Calculated properties

Crystal & Space group & System & Theory & Result \\
\hline
hcp Al & P63/mmc & -1.6% uniaxial strain along [0001] & DFT-HSE06 & electronic DOS in a window of about ±0.2 eV centered on the Fermi energy 0.361 states/eV per atom; mean Fermi velocity ⟨v$_F$⟩ 16.98 10⁵ m/s \\
WLuCa$_2$O$_6$ & C2/m & - & DFT-PBEsol & electronic DOS in a window of about ±0.2 eV centered on the Fermi energy 0.430 states/eV per atom \\